Computed values

- Sn<sub>3</sub>S<sub>4</sub>Se<sub>2</sub> (P3m1): DFT-LDA effective mass of electrons 0.37 m_e